Computed values

| crystal | symmetry | theory | result |
|---|---|---|---|
| LuIrSi | Pnma | r²SCAN | first-neighbor distance r(Ir–Si) 2.45 angstrom; first-neighbor distance r(Lu–Si) 2.86 angstrom |
| Nb2W8Mo | C2/m | r²SCAN | W–W nearest-neighbor distance 2.72 angstrom; first-neighbor distance r(W–Mo) 2.73 angstrom; first-neighbor distance r(Nb–W) 2.76 angstrom |
| Tl2CeNp2Se6 | C2/m | r2SCAN+rVV10 | first-neighbor distance r(Np–Se) 2.88 angstrom; first-neighbor distance r(Ce–Se) 2.93 angstrom; first-neighbor distance r(Tl–Se) 3.29 angstrom |
| Fe2Rh4Pt3 | P-1 | r²SCAN | Rh–Rh nearest-neighbor distance 2.63 angstrom; first-neighbor distance r(Fe–Rh) 2.65 angstrom; Pt–Pt nearest-neighbor distance 2.65 angstrom; first-neighbor distance r(Fe–Pt) 2.66 angstrom |
| Sc6MgZr3 | P2_1/m | r²SCAN | first-neighbor distance r(Sc–Zr) 2.89 angstrom; first-neighbor distance r(Sc–Mg) 3.05 angstrom; Sc–Sc nearest-neighbor distance 3.20 angstrom |
| Ba3Fe2TiO9 | P-3m1 | r2SCAN+U | first-neighbor distance r(Fe–O) 1.98 angstrom; first-neighbor distance r(Ti–O) 1.99 angstrom; first-neighbor distance r(Ba–O) 2.80 angstrom |
| KRhO2 | R-3m | r²SCAN | first-neighbor distance r(Rh–O) 2.08 angstrom; first-neighbor distance r(K–O) 2.63 angstrom |
| BaMgP2 | Cm | r2SCAN+rVV10 | P–P nearest-neighbor distance 2.33 angstrom; first-neighbor distance r(Mg–P) 2.55 angstrom; first-neighbor distance r(Ba–P) 3.14 angstrom |
| LaCoGa | P2_1/c | r²SCAN | first-neighbor distance r(Co–Ga) 2.34 angstrom; first-neighbor distance r(La–Co) 2.47 angstrom |
| Zr2Pt9Bi | P4/mmm | r²SCAN | first-neighbor distance r(Zr–Pt) 2.80 angstrom; Pt–Pt nearest-neighbor distance 2.81 angstrom; first-neighbor distance r(Pt–Bi) 2.87 angstrom |
| Cu2Ta4O11 | C2/c | r²SCAN | first-neighbor distance r(Cu–O) 1.86 angstrom; first-neighbor distance r(Ta–O) 1.91 angstrom |
| LaAg2Al | P6_3/mmc | r²SCAN | first-neighbor distance r(Ag–Al) 2.73 angstrom; first-neighbor distance r(La–Ag) 3.20 angstrom |
| KPuSn2Br8 | P2/m | r2SCAN+rVV10 | first-neighbor distance r(Pu–Br) 2.87 angstrom; first-neighbor distance r(Sn–Br) 2.88 angstrom; first-neighbor distance r(K–Br) 3.16 angstrom |
| C14H7NaO8 | P-1 | r2SCAN+rVV10 | first-neighbor distance r(H–O) 0.97 angstrom; first-neighbor distance r(H–C) 1.08 angstrom; first-neighbor distance r(C–O) 1.20 angstrom; C–C nearest-neighbor distance 1.38 angstrom; first-neighbor distance r(Na–O) 2.29 angstrom |
| La2Mg2Ru | C2/c | r²SCAN | first-neighbor distance r(La–Ru) 2.60 angstrom; first-neighbor distance r(Mg–Ru) 2.85 angstrom |
| Y7Pt2Se2 | Imm2 | r²SCAN | first-neighbor distance r(Y–Pt) 2.86 angstrom; first-neighbor distance r(Y–Se) 2.99 angstrom |
| Np(PO4)F2 | Pmmn | r2SCAN+rVV10 | first-neighbor distance r(P–O) 1.52 angstrom; first-neighbor distance r(Np–F) 2.00 angstrom |
| Ir2PtZn4 | Cmmm | r²SCAN | Zn–Zn nearest-neighbor distance 2.55 angstrom; first-neighbor distance r(Ir–Zn) 2.58 angstrom; first-neighbor distance r(Pt–Zn) 2.58 angstrom |
| Ba3Pt3Ga8 | Immm | r²SCAN | first-neighbor distance r(Pt–Ga) 2.49 angstrom; first-neighbor distance r(Ba–Pt) 3.15 angstrom |
| BaLaCuO3 | Cmcm | r²SCAN | first-neighbor distance r(Cu–O) 1.79 angstrom; first-neighbor distance r(La–O) 2.37 angstrom; first-neighbor distance r(Ba–O) 2.53 angstrom |
| La2Ir2Zn | Immm | r²SCAN | first-neighbor distance r(Ir–Zn) 2.62 angstrom; first-neighbor distance r(La–Ir) 3.03 angstrom |
| Ca3Tl5 | Cmcm | r²SCAN | first-neighbor distance r(Ca–Tl) 3.20 angstrom; Tl–Tl nearest-neighbor distance 3.20 angstrom |
| Pd2AuGa4 | C2/m | r²SCAN | first-neighbor distance r(Pd–Ga) 2.53 angstrom; first-neighbor distance r(Au–Ga) 2.67 angstrom |
| Pd8ZnSi2 | C2/m | r²SCAN | first-neighbor distance r(Pd–Si) 2.36 angstrom; first-neighbor distance r(Pd–Zn) 2.54 angstrom |
| Ni3ZnSi5 | C2/c | r²SCAN | first-neighbor distance r(Ni–Si) 2.28 angstrom; first-neighbor distance r(Ni–Zn) 2.38 angstrom |
| Sr2BiSbS5 | Cmc2_1 | r2SCAN+rVV10 | first-neighbor distance r(Sb–S) 2.56 angstrom; first-neighbor distance r(Bi–S) 2.70 angstrom; first-neighbor distance r(Sr–S) 3.00 angstrom |
| Ca2SeI2 | R-3m | r2SCAN+rVV10 | first-neighbor distance r(Ca–Se) 3.00 angstrom; first-neighbor distance r(Ca–I) 3.10 angstrom |
| V9Mo | C2/m | r²SCAN | V–V nearest-neighbor distance 2.56 angstrom; first-neighbor distance r(V–Mo) 2.58 angstrom |
| C15H18BrNO3 | P21 | r2SCAN+rVV10 | first-neighbor distance r(H–O) 0.97 angstrom; first-neighbor distance r(C–H) 1.08 angstrom; first-neighbor distance r(O–N) 1.22 angstrom; C–C nearest-neighbor distance 1.39 angstrom; first-neighbor distance r(C–Br) 1.90 angstrom |
| Heusler Co2MnGa | Fm-3m | r²SCAN | first-neighbor distance r(Co–Ga) 2.46 angstrom; first-neighbor distance r(Co–Mn) 2.46 angstrom |
| TiNbMoMn | F-43m | r²SCAN | first-neighbor distance r(Nb–Mo) 2.73 angstrom; first-neighbor distance r(Ti–Mn) 2.73 angstrom; first-neighbor distance r(Ti–Mo) 2.73 angstrom |
| Ra2NiCl6 | Fm-3m | r2SCAN+U+rVV10 | first-neighbor distance r(Ni–Cl) 2.38 angstrom; first-neighbor distance r(Ra–Cl) 3.42 angstrom |